DFT results

LAK on r2SCAN geometries gives an O atom (bonded to 3 Ga at 1.83 to 1.99 Å) in In-Ga-Zn oxide (amorphous, 1:4:1 metal atomic ratio) (defect-free, quenched sample 7) (remark: such values missed their lab check; a learned potential made the glass) a C_Q (e²qQ/h) of ¹⁷O of -4.56 MHz.